First-principles data

Crystal, Symmetry, Case, experiment, Theory, Remark, CBM effective mass [mₑ]
C32H34N2O2Te2, No. 2, -, -, MS0, -, 2.71
S2 Sc2 Te1, No. 71, -, -, r2SCAN, -, 0.71
Y4S3O4, Amm2, at 1.5 GPa, -, vdW-DF-cx, -, 0.37
O3 Pb1 Zr1, No. 99, -, -, LDA, -, 0.31
In1 S1, No. 58, +1.5% axial strain along [001] at fixed cross-section, "unstrained In1 S1 (orthorhombic, Pnnm): electron mass = 0.4 m_e", r2SCAN, -, 0.40
Al3 As3 In2 Sb2, No. 44, "under biaxial strain of +1.5% in the (001) plane, other dimensions fixed", -, PBEsol, doubtful: the gap is so narrow that the bands may be inverted, 0.03
Ge6 S1 Se1 Te4, No. 164, -, -, LDA, doubtful, 0.09
Cl1 Ge1 H3, No. 36, -, -, HSE06+D3, -, 0.57